Compound, Space group, Theory, Formation energy [eV per atom]
Ba3Al3SiGe2, R32, MACE-MPA-0 (machine-learned potential), -0.5